Formula & Space group & System & Functional & Remark & Result & experiment \\
\hline
AuIn & P4/mmm & started as P4/mmm & DFT-PBE & - & bulk modulus K 70 GPa & - \\
monoclinic YAlB2N4 & Pm, No. 6 & - & DFT-PBE & doubtful & average electronic part of the relative permittivity 6.065; isotropically averaged refractive index n(λ → ∞) 2.463 & - \\
Ti6SeS5 & P-6m2 & -1.5% biaxial strain in the (0001) plane & DFT-PBEsol & - & a-axis length 3.183 angstrom; c 19.61 angstrom; calculated density 5.081 g/cm3; mean nearest-neighbour (NN) spacing 2.448 angstrom; minimum distance from Ti to its nearest neighbors 2.431 angstrom; maximum distance from Ti to its first-shell neighbors 2.551 angstrom & - \\
dolomite-type BaB2TiO6 & R-3 & +3% uniaxial strain along [0001] & DFT-PBEsol & - & low-frequency dielectric constant 18 & unstrained BaB2TiO6 (R-3): static permittivity = 11.5 (ceramic, microwave frequency) \\